First-principles data

hydroxylated monoclinic HfO$_2$($\bar{1}$11) surface (2.3 terminal OH/nm², 2.3 bridging OH/nm²), surface Hf atom (bonded to 6 O, and to C of the adsorbate; 1.6 Å below the adsorbate-free surface's top heavy atom) beside intact adsorbed pyrrole, surface coverage 0.76 nm⁻²
functional: r2SCAN ΔSCF on r2SCAN+rVV10 geometries
remark: its lab check passed, but had no case like this; its calibration, in a metal, may not carry over; less sure for a transition metal in a compound
Hf 4f7/2 core-electron binding energy (CEBE) from the adsorbate-free substrate's vacuum level on a scale anchored to one measured line: 21.50 eV